DFT results

- gas-phase reaction Al(CF3)Cl2 → Al(CF3)Cl + Cl: a collision-limit estimate on ωB97M(2)//PBE0-D3(BJ) (remark: not checked against measurements) log10 of an upper bound on the high-pressure rate constant in s⁻¹ at 200 °C -36.7, log10 of an upper bound on the high-pressure rate constant in s⁻¹ at 300 °C -27.3, log10 of an upper bound on the high-pressure rate constant in s⁻¹ at 400 °C -20.8
- gas-phase reaction [NbCl5]2 → 2 NbCl5: a collision-limit estimate on CCSD(T)//PBE0-D3(BJ) (remark: not checked against measurements) log10 of an upper bound on the high-pressure rate constant in s⁻¹ at 200 °C 12.1
- gas-phase reaction RhCp(CO)(SMe2) → RhCp(CO) + Me2S: a collision-limit estimate on r2SCAN-D4//PBE0-D3(BJ) (remark: not checked against measurements; the program warned about an electronic state; a ground state's spin is unsure) log10 of an upper bound on the high-pressure rate constant in s⁻¹ at 200 °C -0.9, log10 of an upper bound on the high-pressure rate constant in s⁻¹ at 300 °C 2.6, log10 of an upper bound on the high-pressure rate constant in s⁻¹ at 400 °C 5.0
- gas-phase reaction [Sc(SiH3)3]2 → 2 Sc(SiH3)3: a collision-limit estimate on ωB97M-V//PBE0-D3(BJ) (remark: not checked against measurements; unsure, as CCSD(T) disagrees) log10 of an upper bound on the high-pressure rate constant in s⁻¹ at 200 °C -13.9, log10 of an upper bound on the high-pressure rate constant in s⁻¹ at 300 °C -7.5, log10 of an upper bound on the high-pressure rate constant in s⁻¹ at 400 °C -3.0
- gas-phase reaction Si(CH2tBu)F3 → SiF3 + CH2tBu: a collision-limit estimate on r2SCAN-D4//PBE0-D3(BJ) (remark: not checked against measurements) log10 of an upper bound on the high-pressure rate constant in s⁻¹ at 200 °C -22.0, log10 of an upper bound on the high-pressure rate constant in s⁻¹ at 300 °C -14.7, log10 of an upper bound on the high-pressure rate constant in s⁻¹ at 400 °C -9.5
- gas-phase reaction SiH3(NH2) → SiH2(NH2) + H: a collision-limit estimate on r2SCAN-D4//PBE0-D3(BJ) (remark: not checked against measurements) log10 of an upper bound on the high-pressure rate constant in s⁻¹ at 200 °C -22.9, log10 of an upper bound on the high-pressure rate constant in s⁻¹ at 300 °C -16.0, log10 of an upper bound on the high-pressure rate constant in s⁻¹ at 400 °C -11.1
- gas-phase reaction SiF3(NH2) → SiF2(NH2) + F: a collision-limit estimate on ωB97M(2)//PBE0-D3(BJ) (remark: not checked against measurements) log10 of an upper bound on the high-pressure rate constant in s⁻¹ at 200 °C -57.5, log10 of an upper bound on the high-pressure rate constant in s⁻¹ at 300 °C -44.4, log10 of an upper bound on the high-pressure rate constant in s⁻¹ at 400 °C -35.2
- the gas-phase reaction Sn(SH)4 → Sn(SH)3 + SH: a collision-limit estimate on PBE0-D3(BJ) (remark: not checked against measurements) log10 of an upper bound on the high-pressure rate constant in s⁻¹ at 200 °C -12.5, log10 of an upper bound on the high-pressure rate constant in s⁻¹ at 300 °C -7.2, log10 of an upper bound on the high-pressure rate constant in s⁻¹ at 400 °C -3.5
- gas-phase reaction [In(OH)3]2 → 2 In(OH)3: a collision-limit estimate on r2SCAN-D4//PBE0-D3(BJ) (remark: not checked against measurements) log10 of an upper bound on the high-pressure rate constant in s⁻¹ at 200 °C -4.7, log10 of an upper bound on the high-pressure rate constant in s⁻¹ at 300 °C -0.7, log10 of an upper bound on the high-pressure rate constant in s⁻¹ at 400 °C 2.0
- gas-phase reaction NCl3 → NCl2 + Cl: a collision-limit estimate on CCSD(T)//PBE0-D3(BJ) (remark: not checked against measurements) log10 of an upper bound on the high-pressure rate constant in s⁻¹ at 200 °C 1.4, log10 of an upper bound on the high-pressure rate constant in s⁻¹ at 300 °C 4.1, log10 of an upper bound on the high-pressure rate constant in s⁻¹ at 400 °C 6.0
- gas-phase reaction BH2(SiMe3) → BH2 + SiMe3: a collision-limit estimate on ωB97M(2)//PBE0-D3(BJ) (remark: not checked against measurements) log10 of an upper bound on the high-pressure rate constant in s⁻¹ at 200 °C -22.4, log10 of an upper bound on the high-pressure rate constant in s⁻¹ at 300 °C -15.4, log10 of an upper bound on the high-pressure rate constant in s⁻¹ at 400 °C -10.5
- the gas-phase reaction Ga(iPrCp) → Ga + iPrCp: a collision-limit estimate on ωB97M(2)//PBE0-D3(BJ) (remark: not checked against measurements) log10 of an upper bound on the high-pressure rate constant in s⁻¹ at 200 °C -22.2, log10 of an upper bound on the high-pressure rate constant in s⁻¹ at 300 °C -15.4, log10 of an upper bound on the high-pressure rate constant in s⁻¹ at 400 °C -10.5
- gas-phase reaction Ru(PF3)3 → Ru(PF3)2 + PF3: a collision-limit estimate on PBE0-D3(BJ) (remark: not checked against measurements; a ground state's spin is unsure) log10 of an upper bound on the high-pressure rate constant in s⁻¹ at 200 °C -0.1, log10 of an upper bound on the high-pressure rate constant in s⁻¹ at 300 °C 3.2, log10 of an upper bound on the high-pressure rate constant in s⁻¹ at 400 °C 5.5
- gas-phase reaction BBr3(NCMe) → BBr3 + MeCN, NCMe: acetonitrile: a collision-limit estimate on ωB97M-V//PBE0-D3(BJ) (remark: not checked against measurements; at the collision or kT/h limit) log10 of an upper bound on the high-pressure rate constant in s⁻¹ at 200 °C 13.0, log10 of an upper bound on the high-pressure rate constant in s⁻¹ at 300 °C 13.1
- gas-phase reaction Y(tBu)3 → Y(tBu)2 + tBu: a collision-limit estimate on PBE0-D3(BJ) (remark: not checked against measurements) log10 of an upper bound on the high-pressure rate constant in s⁻¹ at 200 °C -4.3, log10 of an upper bound on the high-pressure rate constant in s⁻¹ at 300 °C 0.0, log10 of an upper bound on the high-pressure rate constant in s⁻¹ at 400 °C 3.1
- gas-phase reaction Mo(CO)5(CNMe) → Mo(CO)5 + CNMe, CNMe: methyl isocyanide: a collision-limit estimate on CCSD(T)//PBE0-D3(BJ) (remark: not checked against measurements) log10 of an upper bound on the high-pressure rate constant in s⁻¹ at 200 °C -1.8, log10 of an upper bound on the high-pressure rate constant in s⁻¹ at 300 °C 1.7, log10 of an upper bound on the high-pressure rate constant in s⁻¹ at 400 °C 4.2